First-principles data

HSE06 predicts that Fe2P2O7 (C2/m) has a calculated band gap of 4.0 eV. HSE06 gives Cd2MnI6 (P-31m) a calculated band gap of 3.2 eV. r2SCAN predicts that TbPdGe2 (Immm) (remark: 4f levels left out) has a calculated band gap of 0.0 eV. HSE06 gives C18H12O6Si (P-1) a calculated band gap of 4.0 eV.